Calculated properties

Within PBEsol ΔSCF on r2SCAN+rVV10 geometries, a Hf atom (in C12H27HfO3; bonded to 3 O, and to 3 O of the surface) of the adsorbed product of the step O-H* + Hf(OtBu)4 → O-Hf(OtBu)3* + tBuOH on α-Al2O3 (0001) (hydroxylated, bridging OH: 15.3 nm⁻²) (coverage 0.73 per nm²) (remark: not checked against measurements; the product may have lower forms; less sure for a transition metal in a compound) is found to have a core-level Hf 4f7/2 binding-energy shift (relative to Hf bonded to 4 O in gaseous Hf(OtBu)4) of -1.19 eV.
Within DFT-PBEsol, a step kink (step edge ∥ [001]) on the (110) surface of cubic Mo [Im-3m] (unreconstructed, from the vicinal (14 7 -1) surface with kinks 10.9 Å apart and terraces 6.6 Å wide, mean over the Mo atoms with 8 neighbours within 3.25 Å) is found to have an outward displacement from the bulk site (normal to the vicinal surface) of -0.20 Å, a mean change in its bond lengths from the bulk of -3.2 % and a centre of its occupied d states (relative to the Fermi level) of -2.17 eV.
Within DD-PBE0 on HSE06 geometries, a substitutional Al impurity neighboring a Fe interstitial in diamond cubic Si (charge +1, spin 2, about Cs symmetry, nucleus: Si with 4 Si at 2.36 to 2.40 Å and 1 Fe at 2.90 Å, 2.9 Å from the atom with the most spin, mean of 2 alike) is found to have a net spin on the atom (in its Voronoi cell) of 0.008 electrons.
Within RPBE on rescaled rev-vdW-DF2 geometries, S_Si in IrSi(011) (Si termination, depth 4.5 Å) (axes b < a < c) (remark: the same calculation in rev-vdW-DF2 missed its lab check on pure metals; a whole plane shifted sideways, so it may depend on the slab's size) is found to have a substitution energy (S taken from gaseous H2S minus H2, Si returned to solid Si) of 2.14 eV.
Interstitial Si (Si_{i}) diffusion in zinc-blende InP (path: the lowest for long-range travel, charge +2) was studied in DFT-r2SCAN (remark: a rival form or path lies close; this method missed its lab check), where its lowest principal value of the saddle's elastic dipole less the ground state's orientation average (positive if it expands the crystal) equals -4.1 eV, its middle principal value of the saddle's elastic dipole less the ground state's orientation average (positive if it expands the crystal) equals 3.3 eV and its highest principal value of the saddle's elastic dipole less the ground state's orientation average (positive if it expands the crystal) equals 11.8 eV.
one V atom on free-standing monolayer 1H-MoS2 with O substituting both S atoms of one column (at the transition state for passing through) was studied in r2SCAN+rVV10, where its distance from the sheet's mid-plane equals 0.08 Å, its Bader charge of V equals 1.23 e, its Hirshfeld moment of V equals 0.31 μB, its net spin moment equals 1 μB, its shortest V-O distance equals 1.93 Å and its shortest V-Mo distance equals 2.03 Å.
the Rh atom adsorbed on Si-terminated B20-RhSi(111) (ideal cut, lowest-energy termination) was studied in DFT-r2SCAN (remark: not checked against measurements; uses lower magnetic states in which it wasn't relaxed; this ideal face wouldn't be stable in equilibrium), where its Vineyard attempt frequency equals 16 THz and its magnitude of the saddle's imaginary frequency equals 1.6 THz.
Within HSE06 on r2SCAN+rVV10 geometries, polar o-ZrO2 with 6.25% of the cations replaced by Gd and 1.56% of the O sites left vacant as compensation (clamped to the polar phase's (001) plane at -1% biaxial strain, in its own lowest orientation, one quasi-random Zr30Gd2O63 cell) (remark: not checked against measurements; 4f levels left out) is found to have a highest filled level relative to the polar Pca21 film's (aligned at the anions) of 0.00 eV and a lowest empty level relative to the polar Pca21 film's (aligned at the anions) of 0.00 eV.
the reaction CH3CH2CH* → CH3CH2C* + H* on Ni-terminated δ-Ni2Si(100) (axes b < a < c) was studied in harmonic transition-state theory on rev-vdW-DF2 (remark: this method missed its lab check on barriers), where its log10 of the forward rate constant in s⁻¹ (200 °C) equals 6.9, its log10 of the forward rate constant in s⁻¹ (300 °C) equals 7.9, its log10 of the forward rate constant in s⁻¹ (400 °C) equals 8.7 and its log10 of the backward rate constant in s⁻¹ (300 °C, per site at unit coverages) equals 8.9.
Within r2SCAN+rVV10, calcium-doped tetragonal HfO2 (space group P42/nmc) with Ca on 3.12% of its cation sites and compensating vacancies on 1.56% of its O sites (clamped to the polar phase's (111) plane at -1% biaxial strain, in its own lowest orientation, one quasi-random Hf31CaO63 cell) (remark: the tetragonal cell is distorted, and is tetragonal only on average) is found to have a volume per cation site of 33.06 Å³ and a mean in-plane stress (positive if tensile) of -1.2 GPa.
Within DFT-HSE06, N on C's site near the interface of SiO2 on 4H-SiC(11-20) (2.4 Å into the 4H-SiC from interface 1) (remark: one site in one model; this method missed its lab check) is found to have a transition level above valence band of 4H-SiC (+1/0) of 1.74 eV and a transition level above valence band of 4H-SiC (0/-1) of 1.98 eV.
The reaction O-SiH2I* + H → O-SiH2* + HI (ligand's removal by a hydrogen atom; following O-H* + SiH2I2 → O-SiH2I* + HI; the grafted Si is bonded to one O of the surface) on α-cristobalite SiO2(101) with a single-silanol surface concentration of 4.9 × 10¹⁴ cm⁻² (1.63 nm² cell) was studied in r2SCAN+rVV10 (remark: not checked against measurements; no saddle was found), where its activation barrier (from the adsorbed state) equals 0.41 eV and its overall barrier (largest rise from any state to a later one, desorption included) equals 0.41 eV.
Within PBEsol on r2SCAN+rVV10 geometries, a substrate-free Hf0.5Zr0.5O2 film 6 cation layers thick, cut parallel to the (001) plane of the tetragonal P42/nmc crystal (indexed on a 3.6 × 3.6 × 5.2 Å cell, Hf and Zr in alternate planes, with 2 H2O taken up on each face per 26 Å² cell) (remark: not checked against measurements; it may have no barrier to the lower form; sensitive to the arrangement of H; only metastable) is found to have a magnitude of the difference between its faces' vacuum levels of 0.00 eV.
Within harmonic transition-state theory on r2SCAN+rVV10//rev-vdW-DF2, the reaction CHC* → CH* + C* on Si-terminated TaSi2(10-12) (remark: the same calculation in rev-vdW-DF2 missed its lab check on barriers) is found to have a log10 of the forward rate constant in s⁻¹ (200 °C) of 0.9, a log10 of the forward rate constant in s⁻¹ (300 °C) of 3.1 and a log10 of the forward rate constant in s⁻¹ (400 °C) of 4.6.
free-standing 2H-MoTe2 monolayer with Ru at the Mo site was studied in r2SCAN+rVV10 (remark: such values missed their lab check), where its transition level above valence band (+2/+1) equals -0.31 eV, its transition level below conduction band (+2/+1) equals 1.49 eV, its transition level relative to the vacuum level (+2/+1) equals -5.39 eV, its transition level above valence band (+1/0) equals 0.37 eV, its transition level below conduction band (+1/0) equals 0.80 eV and its transition level relative to the vacuum level (+1/0) equals -4.71 eV.
gaseous SnClI2⁻ (singlet, anion of: chlorodiiodotin) was studied in ωB97X-D3(BJ), where its zero-point energy equals 0.054 eV.
Within rev-vdW-DF2, substitutional V on the Mo site next to a vacancy of S in a freestanding 2H-MoS2 monolayer (remark: a lower bound, as the guest's own compounds aren't counted; not checked against measurements) is found to have a formation energy when neutral (Mo-rich, with V from bcc V) of 1.56 eV and a formation energy when neutral (S-rich, with V from bcc V) of 0.22 eV.
Si-O scission by HOAc (aqueous, SiO2 modeled as the cluster Si(OSiH3)2(OH)-OSiH3) (3 further explicit waters, etchant at 1 mol/L, associative path) was studied in r2SCAN-D4/SMD//B3LYP-D4 (remark: this method missed its lab check), where its Gibbs energy barrier at 25 °C (largest rise from the reactants or any minimum reached first) equals 78.2 kJ/mol and its log10 of the Eyring rate per bond in s⁻¹ (25 °C, 1 mol/L of etchant) equals -0.9.
a Ge dangling bond (backed by two Ge and one O) near the interface of SiO2 on Ge(001) (0.6 Å into the Ge from interface 1, total charge 0, reaction: Ge• + H2O → Ge-OH + H) was studied in r2SCAN+rVV10 (remark: one path at one site in one model; the bonds that change differ from those named; the released atom ends up bonded, not free; not checked against measurements), where its reverse barrier equals 0.26 eV.
Within ωB97M-V/SMD//B3LYP-D4, the third transition state in the aqueous cleavage of the Si-H bond of Si(OSiH3)3-H (a cluster model of silicon's native oxide) by OH⁻ (3 further explicit waters, etchant at 1 mol/L, associative path; at this point: 2 H transfers) is found to have an intrinsic atomic orbital charge on the central Si of 1.92 e and an intrinsic atomic orbital charge on the leaving H of -0.42 e.
one added water molecule (whole or as two hydroxyls) in amorphous In-Ga-Zn oxide (In:Ga:Zn = 1:1:2) (at a site beside a void where it rests at charge 0 as two hydroxyls, with O bonded to Ga at 1.87 Å, Zn at 2.03 Å, and O bonded to Zn at 2.04 Å, Zn at 2.19 Å, In at 2.19 Å, Fermi level at the conduction band minimum, against water vapour) was studied in DD-PBE0 (remark: a learned potential made the glass; not checked against measurements, and a related check on crystals missed; without dispersion; one site in one model; includes a lasting rearrangement of the glass), where its formation energy (charge 0) equals -0.81 eV.
Within DFT (LDA), O-deficient orthorhombic Pca2_1 ZrO2 with uncompensated vacancies on 1.56% of the O sites (stress-free, Zr32O63 cell) (remark: not checked against measurements) is found to have a calculated band gap (counting any defect levels) of 1.3 eV.
Within optB86b-vdW, bilayer ZrSe2 stacked AbC AcB with one layer rotated in plane by 180° (at -4% biaxial strain, sites lettered from the bottom, anions in capitals) (remark: not checked against measurements; rough, as the gap is nearly or fully closed) is found to have a valence band maximum relative to the vacuum above of -5.235 eV and a conduction band minimum relative to the vacuum above of -5.444 eV.
Within r2SCAN+rVV10, the reaction Si-Si + NH3 → Si-NH2 + H-Si of one molecule with one Si-Si bond in hydrogenated amorphous silicon, with 10% H (modelled as H12Si108) (at one 2.37 Å bond picked as typical, with the attacked Si bonded to 4 Si, and the leaving Si to 4 Si at angles of 90°, 96° and 116° to the bond) (remark: a learned potential made the glass; other bonds change too; some cells of the glass have a lower form) is found to have a zero-point correction to the energy of the molecule beside the bond before it reacts (relative to the free gas and the empty glass) of 0.12 eV and a zero-point correction to the reaction energy (from the free gas and the empty glass) of 0.00 eV.